Simulation summary

* chalcopyrite ZnGeAs2 (No. 122), point defect Be_Zn, 1-in-8 replacement: PET-OMAD-S+D3(BJ) (machine-learned potential) substitution energy E_sub -0.07 eV
* Hf5RuZn4 (No. 123), point defect Ti_Hf (site 1 of 3), 1-in-20 replacement: r2SCAN+rVV10 substitution energy E_sub 0.04 eV
* Zr5Si3 (No. 69), point defect Ge_Si (9-fold site), 1-in-12 replacement: r2SCAN meta-GGA substitution energy E_sub 0.19 eV
* VPt2Se4Te2 (No. 12), point defect I_Te, 1-in-6 replacement: rVV10 substitution energy E_sub -0.21 eV
* D019 WIr3 (P63/mmc), Ru substituting for Ir, 1 in 18: r2SCAN+rVV10 substitution energy E_sub -0.06 eV
* La4BiAs2 (No. 11), point defect Al_As, 1-in-8 replacement: SevenNet-0 (machine-learned potential) substitution energy E_sub 3.27 eV
* Pd3TlH (Pm-3m), Ge substituting for Tl, 1 in 7: SevenNet-0 (machine-learned potential) substitution energy E_sub -0.33 eV
* La3CSb (No. 194), point defect Pb_Sb, 1-in-6 replacement: HSE06 hybrid DFT substitution energy E_sub 0.88 eV
* CaZn2TeO6 (No. 146), point defect S_O (site 1 of 2), 1-in-24 replacement: SevenNet-l3i5 (machine-learned potential) substitution energy E_sub 2.46 eV
* SrMg2Sn4 (No. 2), point defect Ga_Sn (site 4 of 4), 1-in-16 replacement: HSE06 hybrid DFT substitution energy E_sub -0.11 eV
* MoGa3 (No. 136), point defect Al_Ga (3-fold site), 1-in-24 replacement: DFT (PBEsol) substitution energy E_sub 0.07 eV
* NbSnS3Se (No. 156), point defect Bi_Sn (next to 6 S), 1-in-6 replacement: r2SCAN+D3(BJ) substitution energy E_sub 1.65 eV
* Sr2AgAuO4 (No. 12), point defect Ca_Sr, 1-in-6 replacement: optB88-vdW (remark: doubtful: it includes the strain energy of another functional's geometry) substitution energy E_sub -0.16 eV
* Ga4AlAs5 (I-4), Be substituting for Al, 1 in 4: DFT (PBEsol) (remark: doubtful) substitution energy E_sub 0.82 eV
* CaCu2O3 (No. 59), point defect Au_Cu, 1-in-16 replacement: DFT (PBEsol) substitution energy E_sub 1.31 eV
* Sr2AuBiO6 (No. 12), point defect Pb_Sr, 1-in-10 replacement: DFT (PBEsol) substitution energy E_sub 4.04 eV